DFT results

r²SCAN run on 4H-silicon carbide (space group P6₃mc, No. 186), Li interstitial defect (Liᵢ), 4H polytype, charge +1 finished: lithium–carbon distance for the 4 closest carbon neighbors = 1.89 Å, Li–C bond-stretching force constant (4 nearest C neighbours) = 5.1 eV/Å², lithium–silicon distance for the 6 closest silicon neighbors = 2.26 Å, Li–Si bond-stretching force constant (6 nearest Si neighbours) = 4.9 eV/Å²